1. A15 Nb3Sb(111) slab: DFT-r2SCAN specific surface energy 2.16 J/m²
2. intermetallic Li3CaAg2(100) slab in C2/m, slab: large: learned potential, on a structure that it relaxed and DFT didn't adsorption energy of H2O predicted by a machine-learned interatomic potential on its own optimized structure, with no DFT optimization -0.73 eV, adsorption energy of NH3 predicted by a machine-learned interatomic potential on its own optimized structure, with no DFT optimization -0.74 eV, E_ads(H2O) − E_ads(NH3) (MLIP energies, MLIP-relaxed geometry, no DFT relaxation) 0.009 eV
3. Cd2Ga2S5 in R3m: r2SCAN+rVV10 calculated energy gap 0.00 eV
4. InSiS3 in P-31m: r2SCAN, without spin-orbit coupling, over all directions average electron effective mass 0.26 m_e
5. V2ReC in P63/mmc: DFT-r2SCAN formation energy per atom -0.40 eV/atom
6. Cs2ZrO3 in Cmcm, (311) surface: r2SCAN+rVV10 specific surface energy 0.57 J/m²
7. W17O47 (tungsten oxide) in P2/m: r2SCAN+U+rVV10 bulk modulus 175 GPa
8. Gd2TiO5 in Pnma: r2SCAN+U calculated energy gap 3.93 eV
9. intermetallic ScNiGa2 in Cmcm: DFT-r2SCAN rigidity modulus 69 GPa, Young's modulus 174 GPa
10. MnAl2Si in P63/mmc, (20-21) surface: DFT-r2SCAN specific surface energy 1.54 J/m²
11. α-Hf2O(PO4)2(10-1) slab in C2/m: r2SCAN+rVV10 depth of the conduction band minimum below the vacuum level in semilocal DFT 1.90 eV, depth of the valence band maximum below the vacuum level in semilocal DFT 7.49 eV
12. fcc Pr(331) slab: DFT-r2SCAN specific surface energy 0.90 J/m²
13. Sn2Te5 (tin telluride) in C2/m: G₀W₀@r2SCAN (with r2SCAN's spin-orbit coupling added) calculated Eg^dir (G0W0+SOC) 0.82 eV, calculated ΔEg (direct minus fundamental, SOC-corrected G0W0) 0.41 eV
14. HfZr3N2 (hafnium zirconium nitride) in R-3m: r2SCAN+rVV10 net magnetization 0.00 Bohr magnetons per atom
15. Sc2GeTe(10-17) slab in R-3m: DFT-r2SCAN work function φ 4.47 eV
16. Ag4TeSe5 in P-1: DFT-HSE06 calculated energy gap 0.54 eV